{"formula": "Ag₇Hg(AsO₄)(SO₄)Te₂", "sg": "#4", "xc": "G0W0 with spin-orbit coupling", "calculated bandgap [eV]": 1.1}
{"formula": "FeCo₂", "sg": "#69", "xc": "r²SCAN", "enthalpy of formation [eV atom⁻¹]": -0.1}